Simulation summary

With ωB97M-V/SMD//B3LYP-D4, we obtain for the third intermediate in the aqueous cleavage of the B-O bond of B(OH)F-OSi(OH)3 (a cluster model of borosilicate glass) by water (helped by H3PO4) (3 further explicit waters, etchant at 1 mol/L, associative path; at this point: adduct) a Wiberg bond order (WBO) of the boron–oxygen bond to the leaving group of 0.57, an IAO net charge q(B) of the central atom of 0.97 e and an IAO-derived partial atomic charge on the O being displaced of -0.79 e.

Calculations on the ligand transfer F* + TiCl4 → Cl* + TiFCl3, which hands Cl to a top Ca atom (originally bonded to 7 F) on CaF$_2$ (111) (periodic surface cell, 1.52 nm² in area) with ωB97M-V//r²SCAN+rVV10 (remark: not checked against measurements) yield a lowest bound-state energy found, referenced to the separated reactants of -1.63 eV and a reaction energy from the most strongly bound state found to the separated products of 1.19 eV.

With RPBE-D3(0) on r²SCAN+rVV10 geometries, we obtain for a defect-free freestanding 1H-WSe$_2$ monolayer with one Si atom on it (remark: barely checked against measurements; a lower state that displaces an atom of the sheet isn't counted) an E$_b$ (most stable site, vs. free atom, positive when bound) of 1.31 eV.

Calculations on an O atom (bonded to 2 Si at 1.64 to 1.65 Å with an angle of 144°; 2.4 Å from the defect's centre; 3.9 Å into the amorphous SiO2 from the interface) at an O vacancy (charge 0; 3.9 Å into the amorphous SiO2 from the interface) in a stack of SiO2 on 4H-SiC(11-20) with r²SCAN ΔSCF on HSE06 geometries (remark: atoms' shifts narrowly missed their lab check; one small model of the interface) yield an E$_B$(O 1s, with defect) − E$_B$(O 1s, same atom without defect) of -0.29 eV.

Calculations on Rh(100) slab, initially bare, with Br surface coverage of 7.0 atoms per square nanometre (periodic surface cell, 1.15 nm² in area) with r²SCAN+rVV10 (remark: its electronic state is in doubt; r2SCAN+rVV10's magnetism here may be an artefact; this method missed its lab check on level shifts) yield a work function Φ of 4.45 eV and a change in work function from the unmodified surface of -0.76 eV.

Calculations on an O vacancy with added H (charge +3; 1.6 Å into the amorphous Al2O3 from the interface; nearest its centre are H at 0.0 Å, O at 1.0 Å and O at 1.7 Å) in a stack of amorphous Al$_2$O$_3$ film on a β-Ga$_2$O$_3$($\bar{2}$01) substrate with PBEsol on HSE06 geometries (remark: atoms' shifts narrowly missed their lab check; one small model of the interface; the glass has partly ordered; includes a wider rearrangement of the stack; atoms move off their sites; the passivant doesn't stay bonded at the defect) yield an initial-state O 1s core-electron binding energy shift (ΔCEBE) induced by the defect on one atom lying 2.9 Å from its centre, the lower in value of 2 classes at that radius of 0.28 eV, a defect-induced O 1s BE shift without final-state effects (one atom 2.9 Å from the defect center, higher signed value of the 2 site types there) of 0.85 eV, an O 1s ΔBE due to the defect (initial state, single atom, r = 3.0 Å from the defect centre) of 0.25 eV, an Al 2p ΔBE due to the defect (initial state, single atom, r = 3.1 Å from the defect centre) of 0.21 eV, an Al 2p ΔBE due to the defect (initial state, single atom, r = 3.3 Å from the defect centre) of 0.88 eV and an O 1s ΔBE due to the defect (initial state, single atom, r = 3.3 Å from the defect centre) of 0.61 eV.

Calculations on a gallium monovacancy adjacent to a selenium-for-arsenic substitution in ZB GaAs (charge -1, spin 1/2, about Cs symmetry, nucleus: As with 4 Ga at 2.45 to 2.49 Å, 4.17 Å from the atom with the most spin, mean of 2 alike) with HSE06 (remark: probably depends on the cell's size) yield a quadrupole coupling constant e²qQ/h of ⁷⁵As of 15.4 MHz, a nuclear quadrupole coupling asymmetry η of 0.69, a site spin magnetisation (Voronoi-cell integration) of 0.041 electrons, a s-orbital spin population in the atom's PAW sphere of 0.001 electrons and a spin-up minus spin-down p occupation in the atom's PAW sphere of 0.024 electrons.

With PBE0-D3(BJ)/SMD//B3LYP-D4, we obtain for the aqueous cleavage of the Si-Si bond of Si(OH)3-SiH2SiH3 (a cluster model of silicon) by water (3 further explicit waters, in pure water, associative path) (remark: this method missed its lab check) a Gibbs free energy of the reactant complex relative to the separated reactants at 25 °C of 4.0 kJ mol⁻¹, a Gibbs energy change from the separated reactants to the first intermediate (adduct) at 25 °C of 51.3 kJ mol⁻¹, a free energy of the second transition state (Si–Si bond breaking with hydrogen transfer) with respect to the isolated reactants at 25 °C of 85.3 kJ mol⁻¹, a G(INT2) − G(separated reactants) at 25 °C (bond broken, new group on the center) of 51.7 kJ mol⁻¹, a G$_{rel}$ of the 3rd TS (2 H transfers, T = 25 °C, separated reactants as reference) of 57.6 kJ mol⁻¹ and a ΔG of the product complex vs. separated reactants (25 °C) of -73.7 kJ mol⁻¹.